First-principles data

Intact adsorbed BuNH2 on uncovered (0001) face of cobalt (coverage 1.19 × 10¹⁴ cm⁻²) was studied in r2SCAN on r2SCAN+rVV10 geometries, where its Φ_(surface+adsorbate) equals 3.75 eV.
The adsorbed product of the step WF4* → WF3* + F* (earlier: WF6 dissociates at its bond to F, then the fragment gives F to the face) on uncovered (110) face of tungsten (coverage 0.88 × 10¹⁴ cm⁻²) was studied in r2SCAN on r2SCAN+rVV10 geometries (remark: the product may have lower forms), where its Φ_(surface+adsorbate) equals 5.68 eV.
The adsorbed product of the step BCl3 → BCl2* + Cl* on bare Al(111) (coverage 0.91 per nm²) was studied in r2SCAN on r2SCAN+rVV10 geometries (remark: the product may have lower forms), where its Φ_(surface+adsorbate) equals 4.79 eV.
Within r2SCAN on r2SCAN+rVV10 geometries, the adsorbed product of the step C5H5* → C5H4* + H* (earlier: Cp is adsorbed alone) on uncovered (111) face of copper (coverage 1.14 × 10¹⁴ cm⁻²) (remark: the product may have lower forms) is found to have a Φ_(surface+adsorbate) of 4.44 eV.
Within r2SCAN on r2SCAN+rVV10 geometries, the adsorbed product of the step N-H* + AlMe2(OiPr) → N-AlMe(OiPr)* + CH4 on TiN(111) with a complete NH monolayer at the would-be N positions (coverage 1.08 × 10¹⁴ cm⁻²) (remark: an idealized termination; the product may have lower forms) is found to have a Φ_(surface+adsorbate) of 3.26 eV.
Within r2SCAN on r2SCAN+rVV10 geometries, adsorbed atomic S on Ru(0001)-(2×2) with 0.25 ML of O in hcp sites (coverage 0.99 × 10¹⁴ cm⁻²) is found to have a Φ_(surface+adsorbate) of 5.25 eV.
Adsorbed atomic S on TiSi2(001) (Strukturbericht C54, clean surface) (coverage 0.64 × 10¹⁴ cm⁻²) was studied in r2SCAN on r2SCAN+rVV10 geometries (remark: the thin slab distorts; the surface is metastable, as it has a lower form), where its Φ_(surface+adsorbate) equals 3.79 eV.
Within r2SCAN on r2SCAN+rVV10 geometries, intact adsorbed W(NtBu)2(NMe2)2 on bare NiSi(010), in the setting Pnma, whose b is the shortest axis (coverage 0.44 per nm²) (remark: the thin slab distorts; the surface is metastable, as it has a lower form; partly dissociated, with a bond stretched by over 18%) is found to have a Φ_(surface+adsorbate) of 3.59 eV.
Intact adsorbed TiI4 on (2×2)-O_fcc/Ir(111) at θ_O = 0.25 (coverage 0.98 × 10¹⁴ cm⁻²) was studied in r2SCAN on r2SCAN+rVV10 geometries (remark: at best metastable, as a reacted form is lower; a bond of the surface opens), where its Φ_(surface+adsorbate) equals 5.56 eV.
Within r2SCAN on r2SCAN+rVV10 geometries, the adsorbed product of the step WCl5 → WCl4* + Cl* on uncovered (111) face of platinum (coverage 0.94 × 10¹⁴ cm⁻²) (remark: the program warned about the relaxation's electronic state; the product may have lower forms) is found to have a Φ_(surface+adsorbate) of 5.68 eV.
Within r2SCAN on r2SCAN+rVV10 geometries, reacted MoCl5 (split into Mo (on Ta) and 5 × Cl (on Ta)) on uncovered (110) face of tantalum (coverage 0.81 × 10¹⁴ cm⁻²) (remark: other products may be lower) is found to have a Φ_(surface+adsorbate) of 4.12 eV.
Within r2SCAN on r2SCAN+rVV10 geometries, the adsorbed product of the step ZnEt2 → ZnEt* + Et* on uncovered (111) face of palladium (coverage 0.95 × 10¹⁴ cm⁻²) (remark: the product may have lower forms) is found to have a Φ_(surface+adsorbate) of 4.75 eV.